* Zn2Pt19Ag15 (space group Cm), far pair: BEEF-vdW (remark: doubtful: it includes the strain energy of another functional's geometry) interaction energy of the pair (negative for attraction) -0.172 eV
* orthorhombic Ir$_{11}$TaNb$_4$ (space group Amm2), close pair: r2SCAN (remark: doubtful) interaction energy of the pair (negative for attraction) 0.343 eV
* Bi6O3GeS5 (space group Cm), close pair: PET-OMat-S (machine-learned potential) (remark: doubtful: it includes the strain energy of another functional's geometry) interaction energy of the pair (negative for attraction) -1.244 eV
* AlCo7Si8 (space group P1), middle pair: HSE06 (remark: doubtful: it includes the strain energy of another functional's geometry) interaction energy of the pair (negative for attraction) 0.041 eV
* monoclinic Pt$_7$CuBa$_4$ (space group P2/m), far pair: r²SCAN+SOC (remark: doubtful: it includes the strain energy of another functional's geometry) interaction energy of the pair (negative for attraction) -0.024 eV
* Zr6N7Br (space group P1), close pair: SOGGA (remark: doubtful: the cells may differ in a second way, such as a distortion that only some of them made, so their differences needn't come from the stated change) interaction energy of the pair (negative for attraction) -5.843 eV
* monoclinic Pb$_4$Mg$_2$Se$_5$I (space group P2/m), close pair: PET-OMat-S (machine-learned potential) (remark: doubtful: the cells may differ in a second way, such as a distortion that only some of them made, so their differences needn't come from the stated change) interaction energy of the pair (negative for attraction) 0.188 eV
* Ti7PtC5 (space group Cm), close pair: HSE03 (remark: doubtful: it includes the strain energy of another functional's geometry) interaction energy of the pair (negative for attraction) 0.812 eV
* triclinic GaIn$_7$GeP$_7$ (space group P1), close pair: mBEEF (remark: doubtful: it includes the strain energy of another functional's geometry) interaction energy of the pair (negative for attraction) -0.503 eV
* Cu4Al7NiO16 (space group Cmm2), close pair: PET-OMat-S (machine-learned potential) (remark: doubtful: the cells may differ in a second way, such as a distortion that only some of them made, so their differences needn't come from the stated change) interaction energy of the pair (negative for attraction) 0.132 eV
* rhombohedral Al$_8$ZrB$_{18}$ (space group R$\bar{3}$m), far pair: MS-B86bl (remark: doubtful: it includes the strain energy of another functional's geometry) interaction energy of the pair (negative for attraction) -0.011 eV
* Y7ScSi8 (space group C2/m), far pair: SevenNet-l3i5 (machine-learned potential) interaction energy of the pair (negative for attraction) -0.003 eV
* monoclinic Be$_8$PO$_7$ (space group Cc), middle pair: HSE06 (remark: doubtful: the cell, or its vacuum, may be too small for this result) interaction energy of the pair (negative for attraction) -1.367 eV
* ZnIn6P5As2 (space group C2), far pair: r2SCAN interaction energy of the pair (negative for attraction) 0.061 eV
* orthorhombic Ag$_9$Au$_2$Pt$_{16}$ (space group Imm2), close pair: PET-OMat-S (machine-learned potential) interaction energy of the pair (negative for attraction) -0.061 eV
* Sc7RuN8 (space group Fmmm), close pair: MACE-MPA-0 (machine-learned potential) interaction energy of the pair (negative for attraction) 0.119 eV
* CaHf5Al2N2 (space group P1), close pair: HSE06 (remark: doubtful: it includes the strain energy of another functional's geometry) interaction energy of the pair (negative for attraction) -0.061 eV
* orthorhombic Au$_2$K$_8$TeCl$_5$ (space group Cmmm), far pair: LDA (remark: doubtful: it includes the strain energy of another functional's geometry) interaction energy of the pair (negative for attraction) 0.020 eV
* monoclinic ScMg$_{11}$B$_4$N$_{12}$ (space group Cm), far pair: r²SCAN+rVV10 (remark: doubtful) interaction energy of the pair (negative for attraction) -0.284 eV
* orthorhombic W$_{15}$Li (space group Cmmm), middle pair: r2SCAN (remark: doubtful) interaction energy of the pair (negative for attraction) 0.360 eV
* monoclinic Ir$_{13}$Ag$_2$Ta$_{12}$ (space group C2), far pair: PET-OMAD-S (machine-learned potential) (remark: doubtful: the cells may differ in a second way, such as a distortion that only some of them made, so their differences needn't come from the stated change) interaction energy of the pair (negative for attraction) 0.036 eV
* orthorhombic Sn$_4$Si$_2$Ge$_5$N (space group Amm2), far pair: PET-MAD-S 1.6 (machine-learned potential) (remark: doubtful: the cells may differ in a second way, such as a distortion that only some of them made, so their differences needn't come from the stated change) interaction energy of the pair (negative for attraction) 0.347 eV
* triclinic Ca$_3$Na$_6$Ge$_3$Se$_2$Br$_{16}$ (space group P1), close pair: r2SCAN interaction energy of the pair (negative for attraction) -1.043 eV
* YSc6Se7S (space group P-4m2), middle pair: PBEsol (remark: doubtful) interaction energy of the pair (negative for attraction) 0.213 eV
* Cd3Zn6Se3AsTe5 (space group Cm), middle pair: SOGGA (remark: doubtful: it includes the strain energy of another functional's geometry) interaction energy of the pair (negative for attraction) -0.005 eV
* monoclinic Cd$_8$LuS$_9$ (space group Cm), middle pair: vdW-DF (remark: doubtful: it includes the strain energy of another functional's geometry) interaction energy of the pair (negative for attraction) 0.352 eV
* AlFe9Si6 (space group P1), middle pair: HSE06 (remark: doubtful: it includes the strain energy of another functional's geometry) interaction energy of the pair (negative for attraction) 0.724 eV
* orthorhombic InZn$_{11}$Ru$_2$ (space group Pmma), middle pair: PET-OMAD-S (machine-learned potential) interaction energy of the pair (negative for attraction) -0.103 eV
* Mo2Al2B7C (space group Fmm2), far pair: HSE06 (remark: doubtful: it includes the strain energy of another functional's geometry) interaction energy of the pair (negative for attraction) -0.173 eV
* Ca9Mg9Pd16Au2Si18 (space group C2/m), far pair: MACE-MPA-0 (machine-learned potential) interaction energy of the pair (negative for attraction) 0.007 eV
* triclinic Mo$_2$W$_9$Si$_{16}$ (space group P1), close pair: HSE06 (remark: doubtful: it includes the strain energy of another functional's geometry) interaction energy of the pair (negative for attraction) -2.206 eV
* monoclinic Pb$_2$Al$_{16}$Ga$_9$P$_{18}$As$_9$ (space group Cm), far pair: r2SCAN (remark: doubtful: the cell, or its vacuum, may be too small for this result) interaction energy of the pair (negative for attraction) -0.221 eV